## Hf2CuPdAl2 (space group C2/m)
r2SCAN results
average distance from the Hf site to its 16 nearest neighbors: 3.063 Å